DFT results

According to r2SCAN + SOC, Sr3PbSe4 (Pmmm) has a valence spin splitting of 0.00 meV, a valence spin splitting coefficient α of 0.00 eV Å, a conduction spin splitting of 0.00 meV and a conduction spin splitting coefficient α of 0.00 eV Å. According to r2SCAN + SOC, LiBaSbCl6 (P312) has a valence spin splitting of 0.00 meV and a conduction spin splitting of 340 meV. At the r2SCAN + SOC level, La2CoGaO6 (R-3) shows a valence spin splitting of 0.00 meV, a valence spin splitting coefficient α of 0.00 eV Å, a conduction spin splitting of 0.00 meV and a conduction spin splitting coefficient α of 0.00 eV Å. At the r2SCAN + SOC level, GaSnO2F (P4mm) shows a valence spin splitting of 0.00 meV, a valence spin splitting coefficient α of 0.05 eV Å and a conduction spin splitting of 0.00 meV. According to r2SCAN + SOC, CaHfO3 (Cmcm) has a valence spin splitting of 0.00 meV, a valence spin splitting coefficient α of 0.00 eV Å, a conduction spin splitting of 0.00 meV and a conduction spin splitting coefficient α of 0.00 eV Å. According to r2SCAN + SOC, Y2GeCl2 (P-3m1) has a valence spin splitting of 0.00 meV, a valence spin splitting coefficient α of 0.00 eV Å, a conduction spin splitting of 0.00 meV and a conduction spin splitting coefficient α of 0.00 eV Å. According to r2SCAN + SOC, Ba4GaON3 (Pbca) has a valence spin splitting of 0.00 meV, a valence spin splitting coefficient α of 0.00 eV Å, a conduction spin splitting of 0.00 meV and a conduction spin splitting coefficient α of 0.00 eV Å. According to r2SCAN + SOC, CuPtSbS3 (P212121) has a valence spin splitting of 22 meV and a conduction spin splitting of 56 meV. At the r2SCAN + SOC level, (VO)2(SeO3)3 (P21/c) shows a valence spin splitting of 0.00 meV, a valence spin splitting coefficient α of 0.00 eV Å, a conduction spin splitting of 0.00 meV and a conduction spin splitting coefficient α of 0.00 eV Å. At the r2SCAN + SOC level, rubidium lanthanum tantalate (P4/mmm) shows a valence spin splitting of 0.00 meV, a valence spin splitting coefficient α of 0.00 eV Å, a conduction spin splitting of 0.00 meV and a conduction spin splitting coefficient α of 0.00 eV Å. According to r2SCAN + SOC, Tl3BiCl6 (P42/m) has a valence spin splitting of 0.00 meV, a valence spin splitting coefficient α of 0.00 eV Å, a conduction spin splitting of 0.00 meV and a conduction spin splitting coefficient α of 0.00 eV Å. According to r2SCAN + SOC, Tl2ScIO8 (Cmmm) has a valence spin splitting of 0.00 meV, a valence spin splitting coefficient α of 0.00 eV Å, a conduction spin splitting of 0.00 meV and a conduction spin splitting coefficient α of 0.00 eV Å. At the r2SCAN + SOC level, Ba2ZnBiSb (Cmc21) shows a valence spin splitting of 39 meV, a valence spin splitting coefficient α of 1.4 eV Å, a conduction spin splitting of 31 meV and a conduction spin splitting coefficient α of 1.3 eV Å. According to r2SCAN + SOC, C12H13Br2OP (Cc) has a valence spin splitting of 29 meV, a valence spin splitting coefficient α of 0.16 eV Å and a conduction spin splitting of 5 meV. According to r2SCAN + SOC, NH4NaS (R-3m) has a valence spin splitting of 0.00 meV, a valence spin splitting coefficient α of 0.00 eV Å, a conduction spin splitting of 0.00 meV and a conduction spin splitting coefficient α of 0.00 eV Å. At the r2SCAN + SOC level, LiGaAs2O7 (C2) shows a valence spin splitting of 0.00 meV and a conduction spin splitting of 0.00 meV. At the r2SCAN + SOC level, AgTa(AsO4)2 (P-3m1) shows a valence spin splitting of 0.00 meV, a valence spin splitting coefficient α of 0.00 eV Å, a conduction spin splitting of 0.00 meV and a conduction spin splitting coefficient α of 0.00 eV Å. According to r2SCAN + SOC, sodium stannate trihydrate (R-3) has a valence spin splitting of 0.00 meV, a valence spin splitting coefficient α of 0.00 eV Å, a conduction spin splitting of 0.00 meV and a conduction spin splitting coefficient α of 0.00 eV Å. According to r2SCAN + SOC, HPC-bismuth oxide has a valence spin splitting of 7 meV, a valence spin splitting coefficient α of 0.11 eV Å, a conduction spin splitting of 29 meV and a conduction spin splitting coefficient α of 0.49 eV Å. According to r2SCAN + SOC, CaZnAsF (P4/nmm) has a valence spin splitting of 0.00 meV, a valence spin splitting coefficient α of 0.00 eV Å, a conduction spin splitting of 0.00 meV and a conduction spin splitting coefficient α of 0.00 eV Å. According to r2SCAN + SOC, ordered YAgTe1.5Se0.5 (Cm) has a valence spin splitting of 0.00 meV, a valence spin splitting coefficient α of 0.18 eV Å, a conduction spin splitting of 0.00 meV and a conduction spin splitting coefficient α of 0.10 eV Å. According to r2SCAN + SOC, Te6O11Br2 (Cmcm) has a valence spin splitting of 0.00 meV, a valence spin splitting coefficient α of 0.00 eV Å, a conduction spin splitting of 0.00 meV and a conduction spin splitting coefficient α of 0.00 eV Å. According to r2SCAN + SOC, C13H11N3O2 (Cc) has a valence spin splitting of 0.00 meV and a conduction spin splitting of 0.00 meV. According to r2SCAN + SOC, ordered Cd0.5Zn0.5S (I-42d) has a valence spin splitting of 0.00 meV and a conduction spin splitting of 0.00 meV.